Q: What does DFT (r2SCAN) give for AuGeBi (#156)?
A: The electronic DOS in a window of about ±0.4 eV centered on the Fermi energy is 0.448 states/eV per atom.

Q: What does rev-vdW-DF2 give for ordered Al2Hf0.5Zr0.5N2 (#10)?
A: The electronic DOS in a window of about ±0.4 eV centered on the Fermi energy is 0.275 states/eV per atom.

Task: estimate the hybrid DFT (HSE06) result for Ta2NbV3Mn6 (#65) (+3% biaxial strain in the (010) plane).
Answer: electronic DOS in a window of about ±0.4 eV centered on the Fermi energy 0.210 states/eV per atom, strain energy Es 31.45 meV/atom and ⟨σ∥⟩ (tension positive) 12.49 GPa

Task: estimate the vdW-DF-cx result for Pd3Ge (I4/mcm).
Answer: electronic DOS in a window of about ±0.4 eV centered on the Fermi energy 0.340 states/eV per atom

Task: estimate the r2SCAN+rVV10 result for LaPd2As2 (#69).
Answer: electronic DOS in a window of about ±0.4 eV centered on the Fermi energy 0.319 states/eV per atom

Task: estimate the HSE12s result for MgInGa4O8 (#216).
Answer: electronic DOS in a window of about ±0.4 eV centered on the Fermi energy 0.087 states/eV per atom

Q: What does BLYP give for YNi4Sn (Cmmm)?
A: The electronic DOS in a window of about ±0.4 eV centered on the Fermi energy is 0.786 states/eV per atom.

Q: What does DFT-PBEsol give for Cd5Sn3Se8 (#166) (-1.5% biaxial strain in the (0001) plane)?
A: The electronic DOS in a window of about ±0.4 eV centered on the Fermi energy is 0.155 states/eV per atom, the strain energy Es is 3.109 meV/atom and the ⟨σ∥⟩ (tension positive) is -1.400 GPa.

Q: What does DFT (LDA) give for Sc2CoPt3Ag2 (Fmmm)?
A: The electronic DOS in a window of about ±0.4 eV centered on the Fermi energy is 0.583 states/eV per atom, the spin polarisation near the Fermi level is -56.54 % and the largest on-site spin moment is 0.712 μB.

Task: estimate the hybrid DFT (HSE06) result for ZrCu2SiGe (Cmcm).
Answer: electronic DOS in a window of about ±0.4 eV centered on the Fermi energy 0.228 states/eV per atom, Voigt–Reuss–Hill shear modulus 56.38 GPa, E_VRH 149.0 GPa, maximum phonon frequency at Γ (simulation cell) 445.9 cm^-1, energy relative to the composition-weighted average of ZrCu2Si2 and ZrCu2Ge2 in their I4/mmm forms 5.558 meV/atom and Poisson's ratio (Voigt–Reuss–Hill average) 0.321

Task: estimate the DFT-PBEsol result for B3P2Bi (#156).
Answer: electronic DOS in a window of about ±0.4 eV centered on the Fermi energy 0.098 states/eV per atom, Voigt–Reuss–Hill shear modulus 92.77 GPa, E_VRH 224.2 GPa, C11 255.9 GPa, C12 70.29 GPa and C13 48.35 GPa

Task: estimate the optPBE-vdW result for VRh2Sn (#139).
Answer: electronic DOS in a window of about ±0.4 eV centered on the Fermi energy 0.830 states/eV per atom, spin polarisation near the Fermi level 55.56 % and largest on-site spin moment 1.149 μB

Task: estimate the DFT (r2SCAN) result for V2Cu3Pd3 (#21) (remark: not the ground state).
Answer: electronic DOS in a window of about ±0.4 eV centered on the Fermi energy 0.753 states/eV per atom, spin polarisation near the Fermi level 51.78 %, maximum phonon frequency at Γ (simulation cell) 261.3 cm^-1 and largest on-site spin moment 1.780 μB

Q: What does DFT-PBEsol give for ordered Zr1.75Ti0.25N (#44)?
A: The electronic DOS in a window of about ±0.4 eV centered on the Fermi energy is 0.527 states/eV per atom, the Voigt–Reuss–Hill shear modulus is 87.50 GPa, the E_VRH is 227.4 GPa, the maximum phonon frequency at Γ (simulation cell) is 564.7 cm^-1, the energy relative to the composition-weighted average of Zr2N and Ti2N in their P42/mnm forms is 25.19 meV/atom and the Poisson's ratio (Voigt–Reuss–Hill average) is 0.300.

Q: What does r2SCAN+D3(BJ) give for Au4Si (#121)?
A: The electronic DOS in a window of about ±0.4 eV centered on the Fermi energy is 0.128 states/eV per atom.

Q: What does optB86b-vdW give for W8NbMo (#2)?
A: The electronic DOS in a window of about ±0.4 eV centered on the Fermi energy is 0.466 states/eV per atom.

Task: estimate the AM05 result for Nb2MoPt (#71).
Answer: electronic DOS in a window of about ±0.4 eV centered on the Fermi energy 1.073 states/eV per atom

Task: estimate the DFT-PBEsol result for BaMgAu2Zn (#22).
Answer: electronic DOS in a window of about ±0.4 eV centered on the Fermi energy 0.458 states/eV per atom

Task: estimate the DFT (r2SCAN) result for Zr3Mo (#74) (remark: doubtful: the average over energy may be far from the value at the Fermi level itself, and can even change the other way).
Answer: electronic DOS in a window of about ±0.4 eV centered on the Fermi energy 1.151 states/eV per atom

Q: What does DFT (r2SCAN) give for Ta2Nb2Co (#139)?
A: The electronic DOS in a window of about ±0.4 eV centered on the Fermi energy is 0.853 states/eV per atom and the maximum phonon frequency at Γ (simulation cell) is 252.9 cm^-1.

Task: estimate the DFT-PBEsol result for In4AuSb5 (#44).
Answer: electronic DOS in a window of about ±0.4 eV centered on the Fermi energy 0.417 states/eV per atom

Task: estimate the DFT-PBEsol result for V5NbC2N4 (#38) (on the lattice of Ta5NbC2N4).
Answer: electronic DOS in a window of about ±0.4 eV centered on the Fermi energy 0.428 states/eV per atom

Task: estimate the DFT (r2SCAN) result for ordered Ba0.5Ca0.5As6 (#6).
Answer: electronic DOS in a window of about ±0.4 eV centered on the Fermi energy 0.292 states/eV per atom

Q: What does HSEsol give for BaAgS2 (#123)?
A: The electronic DOS in a window of about ±0.4 eV centered on the Fermi energy is 0.210 states/eV per atom.

Task: estimate the WC result for Zr2FeZn3 (#166).
Answer: electronic DOS in a window of about ±0.4 eV centered on the Fermi energy 0.916 states/eV per atom and largest on-site spin moment 1.677 μB

Task: estimate the r2SCAN-L result for hexagonal magnesium diboride.
Answer: electronic DOS in a window of about ±0.4 eV centered on the Fermi energy 0.223 states/eV per atom

Task: estimate the MGGAC result for V2MnRu3 (#123) (remark: not the ground state).
Answer: electronic DOS in a window of about ±0.4 eV centered on the Fermi energy 0.659 states/eV per atom, spin polarisation near the Fermi level 30.25 % and largest on-site spin moment 3.820 μB

Task: estimate the DFT (LDA) result for SnPb5C4Ge2 (#1).
Answer: electronic DOS in a window of about ±0.4 eV centered on the Fermi energy 0.120 states/eV per atom and energy relative to the composition-weighted average of Pb3C2Ge and Sn3C2Ge in their Imm2 forms 1.008 meV/atom

Q: What does optB88-vdW give for MgHfNiPd (#35)?
A: The electronic DOS in a window of about ±0.4 eV centered on the Fermi energy is 0.600 states/eV per atom.

Q: What does r2SCAN+rVV10 give for α-ZrCr2?
A: The electronic DOS in a window of about ±0.4 eV centered on the Fermi energy is 0.764 states/eV per atom.

Task: estimate the r2SCAN+rVV10 result for Hf5NbAu2 (#115).
Answer: electronic DOS in a window of about ±0.4 eV centered on the Fermi energy 0.741 states/eV per atom and energy relative to the composition-weighted average of Nb3Au and Hf3Au in their Pm-3n forms -22.12 meV/atom

Task: estimate the rev-vdW-DF2 result for Zr3SnSe8 (#166).
Answer: electronic DOS in a window of about ±0.4 eV centered on the Fermi energy 0.233 states/eV per atom